Calculated properties

When NaLiMgTe<sub>2</sub> in P3m1 is calculated with r2SCAN+rVV10, the elastic shear modulus is 15 GPa and the modulus of elasticity in tension is 37.9 GPa.

We ran DFT (r2SCAN) on the BiScO<sub>3</sub> (10-10) surface in R3c and found that its E<sub>surf</sub> is 1.02 J/m².

We ran r2SCAN+rVV10 on Ge2SiTe3 in P3m1 and found that its cell volume per atom is 26.4 Å3/atom.

When Ca<sub>5</sub>In<sub>2</sub>Sb<sub>2</sub>P<sub>4</sub> in Pbam is calculated with DFT (r2SCAN), the magnetic moment is 0.00 μ_B/atom.